Simulation summary

Calculations on an O atom (bonded to 3 In and 1 Ga; 3.90 Å from the defect) at an O vacancy holding one H (charge +1; as H on metal; the missing O was bonded to 3 In; nearest metals In at 1.9 Å, In at 2.2 Å, In at 2.3 Å, Ga at 2.9 Å and Ga at 3.5 Å) in amorphous InGaZnO4 (cooled at 3 K/ps) with LAK on r2SCAN geometries (remark: such values missed their lab check; a learned potential made the glass) yield a NQCC C_Q for ¹⁷O of 2.10 MHz.